(2×2) phase of fcc-site O on Ir(111) at 1/4 ML coverage, surface Ir atom (bonded to 9 Ir, and to O of the adsorbate; 1.2 Å below the adsorbate-free surface's top heavy atom) beside reacted AlMe2(OiPr) (split into C4H10AlO (on Ir and O) and CH3 (on O)), adsorbed at a surface density of 0.98 × 10¹⁴ per cm² / r2SCAN on r2SCAN+rVV10 geometries (remark: other products may be lower) / ground-state QTAIM charge of Ir: 0.17 e / final-state Bader charge of Ir, including the core-hole charge: 0.00 e